Simulation summary

Compound, System, Functional, Remark, Result
"freestanding HfO2 membrane with (010) faces and 6 cation layers, derived from the polar oIII polymorph (Pca2_1)", "P ∥ c, 1 HF(ads) per face, 26 Å² cell", r2SCAN+rVV10, not checked against measurements; sensitive to the arrangement of H; the k-mesh can miss a band edge, ionisation potential averaged over the two faces 8.15 eV; mean electron affinity of the two faces 3.31 eV; calculated E_gap (counting any surface states) 4.83 eV
a free-standing (100) film of 5 cation layers cut from non-polar orthorhombic (Pbcn) Hf0.5Zr0.5O2, "indexed on a 4.9 × 5.7 × 5.2 Å cell, Hf and Zr in alternate planes, bare", HSE06 on r2SCAN+rVV10 geometries, this method missed its lab check; the k-mesh can miss a band edge, ionization energy (IE) from the bulk VBM to the mean vacuum level of the two faces 8.69 eV
"Pbcn TiO2 (001) slab model (α-PbO2 prototype, 5 cation layers, no substrate)", "Miller indices referred to a 4.5 × 5.5 × 4.9 Å cell, clean surface", r2SCAN+rVV10, not checked against measurements; the k-mesh can miss a band edge, ionisation potential averaged over the two faces 7.20 eV; mean electron affinity of the two faces 4.35 eV; calculated E_gap (counting any surface states) 2.85 eV
vacuum-separated Hf0.5Zr0.5O2 (-111) slab containing 6 cation layers and constructed from the monoclinic structure (space group P21/c), "Hf and Zr in alternate planes, bare, doped with 1 Sr for Hf and 1 O vacancy per 44 Å² cell, dopants in the second cation layer", one-shot HSE06 on r2SCAN+rVV10 orbitals and geometries, not checked against measurements; includes a move of the O vacancy to the surface; the k-mesh can miss a band edge, ionization energy (IE) on the side nearer the dopant atoms 6.95 eV; ionization energy (IE) on the side opposite the dopants 7.58 eV; electron affinity χ on the dopant side 2.05 eV; electron affinity (EA) at the face farther from the dopants 2.69 eV; calculated E_gap (counting any surface states) 4.90 eV